Hf-Ti-Zn compound HfTi2Zn3 (P4/mmm) / HSE06 (remark: doubtful: it includes the strain energy of another functional's geometry) / formation energy per atom -0.17 eV atom⁻¹
magnesium hafnium oxide MgHfO3 (R-3) / SevenNet-l3i5 (machine-learned potential) / formation energy per atom -3.18 eV atom⁻¹
Cd3ZnS2Te2 (Pm), neutral zinc vacancy, 32-atom supercell, referenced to the pure elements / optB88-vdW (remark: doubtful: it includes the strain energy of another functional's geometry) / energy of formation 2.14 eV
Cs2PtIClBr2 (Pm) / PBEsol / isotropic aggregate V_S 1.121 km s⁻¹ / Debye temperature (elastic) 107.7 K
ordered CuI0.75Cl0.25 (P-43m), neutral chlorine vacancy, 32-atom supercell, referenced to the pure elements / PET-OMAD-S (machine-learned potential) / energy of formation 2.26 eV
RuRh2Ga3 (P-3m1) / HSE06 / N(E) within ~0.4 eV of E_F 0.163 states/eV per atom
PbClI (P4/nmm) / WC (remark: doubtful: it includes the strain energy of another functional's geometry) / formation energy per atom -0.98 eV atom⁻¹
RhCo (P-3m1), (10-10) surface, 6.8 Å film / r²SCAN (remark: doubtful: this method may have relaxed the cell to another structure than the given one) / workfunction 4.75 eV
zirconium tantalum carbide Zr3Ta2C5, slab cut parallel to the (100) plane, approx. thickness: 14 Å, orientation: {211} (parent cubic basis), substitution: Cr for outermost Ta / HISS / N(E) within ~0.2 eV of E_F 0.189 states/eV per atom / spin polarization P close to the Fermi level 33.29 % / maximum local spin moment 2.512 μB
vanadium tantalum niobium oxide V2TaNbO8 (Immm) / PET-OMat-S (machine-learned potential) / volume per atom 11.6 Å³/atom
Ru-Cu-Al compound Ru3CuAl2 (P-3m1), (10-10) surface plane, t_film = 7.3 Å / rev-vdW-DF2 / workfunction 4.92 eV
TiIr4Zn2Ga (P4/mmm), Hf substituting for Ti, 1 in 4 / SOGGA / substitutional energy -0.05 eV